We ran diffusion Monte Carlo on cohesion (with LDA's fixed nodes) on SbSiTe3 (space group R-3) and found that its DMC cohesive energy is 3.01 eV per atom.
When (SOF3)(PF6) (space group Pnma) is calculated with r2SCAN+rVV10, the mean atomic volume is 12.3 Å3/atom.
We ran HSE06 on BaIn4Te7 (space group Pmn21) and found that its theoretical band gap is 1.92 eV.
When ThOs2B2 (space group Fddd) is calculated with r2SCAN, the magnetization M is 0.00 Bohr magnetons per atom.
We ran r2SCAN on MgTi2Ir3 (space group P4/mmm) and found that its ΔEf is -0.86 eV per atom.
We ran r2SCAN on the (112) surface plane of Pt2V8O15 (space group C2/c) (remark: perhaps lowered by a distortion) and found that its γ_surf is 1.05 J/m^2.
We ran r2SCAN+U on Ga3VO7 (space group R3m) and found that its crystal density is 4.73 g/cc and its ΔE vs. competing phases is 22 meV atom⁻¹.
We ran r2SCAN-L on YPtSb (space group F-43m) (element: Y) and found that its mean shielding of ⁸⁹Y is 1288 ppm and its spread of ⁸⁹Y's shielding between its sites is 0 ppm.